Ga3AsS2 (P3m1, no. 156) by r2SCAN, averaged at 300 K → mean hole effective mass mh* 0.54 mₑ